DFT results

With HISS + one-dimensional multiphonon theory with HSE06 coupling, we obtain for Ga_Zn–V_O in InGaZnO4 (space group P2/m, no. 10) (cation-ordered cell, O site with 3 In + 1 Zn neighbours and average bond length 2.12 Å, M = 0 μB at charge +3, M = 1 μB at charge +2) (remark: one charge is never the lowest (negative U); the pair isn't bound at some charges; from an extrapolated curve; near or past the s-wave limit, so it only shows fast capture; such values missed their lab check badly, and real capture can be far faster) a direct NMP electron capture cross section, 300 K, charge state +3 of 1.9e-11 cm².